DFT results

Calculations on a neutral selenium-on-indium antisite in a sheet of InSe₂ (in the indium-rich limit, using a cell of 24 atoms) with r²SCAN yield a defect formation enthalpy ΔH_f of 3.57 eV.